Calculations on TlOF (Fddd, no. 70) with r2SCAN yield a formation energy of -1.38 eV/atom.
Calculations on LiTiRhAs (F-43m) with r2SCAN yield a formation energy of -0.59 eV/atom.
Calculations on BaCu2ZrS4 (Pc, no. 7) with r2SCAN yield a formation energy of -1.32 eV/atom.
With r2SCAN+rVV10, we obtain for Ca3(CN2)Te2 (C2/m, no. 12) a formation energy of -1.46 eV/atom.